crystal & symmetry & system & theory & remark & result \\
\hline
DyPS4 & I4_1/acd & excess electron self-trapped as a small polaron & DFT-r2SCAN & - & polaron stabilization energy 0.24 eV; Ec − Et 1.31 eV; lattice distortion energy 1.07 eV \\
Ge8Se7S & P-1 & hole self-trapping & r²SCAN+rVV10 & no self-trapped carrier was found & polaron stabilization energy 0.00 eV \\